When Fe1 Ga2 La1 (space group Cmmm, No. 65) is calculated with r2SCAN meta-GGA, the electrons per atom (filled shells, La 5d) is 2.1, the band centre from the Fermi level (filled shells, La 5d) is -2.03 eV, the electrons per atom (filled shells, La 4f) is 0.1, the band centre from the Fermi level (filled shells, La 4f) is -1.43 eV, the electrons per atom (filled shells, Fe 3d) is 6.6 and the band centre from the Fermi level (filled shells, Fe 3d) is -2.97 eV. We ran r2SCAN meta-GGA on In1 Pd2 Sr2 (space group Immm, No. 71) and found that its electrons per atom (filled shells, Pd 4d) is 9.5, its band centre from the Fermi level (filled shells, Pd 4d) is -2.83 eV, its electrons per atom (filled shells, In 5s) is 1.5, its band centre from the Fermi level (filled shells, In 5s) is -5.54 eV, its electrons per atom (filled shells, In 5p) is 2.6 and its band centre from the Fermi level (filled shells, In 5p) is -2.02 eV. When rock-salt NpSb is calculated with r2SCAN+rVV10, the electrons per atom (filled shells, Np 6d) is 2.2, the electrons per atom (filled shells, Np 5f) is 4.1, the band centre from the Fermi level (filled shells, Np 5f) is -1.04 eV, the electrons per atom (filled shells, Sb 5s) is 1.4, the band centre from the Fermi level (filled shells, Sb 5s) is -9.08 eV and the electrons per atom (filled shells, Sb 5p) is 3.6. We ran r2SCAN meta-GGA on Ge2 Ho3 Ni1 (space group Pnma, No. 62) and found that its electrons per atom (filled shells, Ge 4p) is 3.3 and its band centre from the Fermi level (filled shells, Ge 4p) is -2.40 eV. We ran r2SCAN+U on Tb2ZnMnO6 (space group P21/c) and found that its electrons per atom (filled shells, O 2p) is 5.0 and its band centre from the valence band top (filled shells, O 2p) is -2.24 eV. When Pt2AgSn (space group Fm-3m) is calculated with r2SCAN meta-GGA, the electrons per atom (filled shells, Pt 5d) is 9.2, the band centre from the Fermi level (filled shells, Pt 5d) is -3.22 eV, the electrons per atom (filled shells, Ag 4d) is 9.8, the band centre from the Fermi level (filled shells, Ag 4d) is -4.93 eV, the electrons per atom (filled shells, Sn 5s) is 1.4 and the band centre from the Fermi level (filled shells, Sn 5s) is -8.68 eV. When Gd3 La1 O16 V4 (space group C222, No. 21) is calculated with r2SCAN meta-GGA, the electrons per atom (filled shells, La 5d) is 1.1, the band centre from the valence band top (filled shells, La 5d) is -2.45 eV, the electrons per atom (filled shells, La 4f) is 0.2, the band centre from the valence band top (filled shells, La 4f) is -1.48 eV, the electrons per atom (filled shells, Gd 5d) is 1.1 and the band centre from the valence band top (filled shells, Gd 5d) is -2.46 eV. When Ba2CoPaO6 (space group Fm-3m) is calculated with r2SCAN+U, the electrons per atom (filled shells, Pa 5f) is 1.6, the band centre from the valence band top (filled shells, Pa 5f) is -1.81 eV, the electrons per atom (filled shells, O 2p) is 4.9 and the band centre from the valence band top (filled shells, O 2p) is -1.98 eV.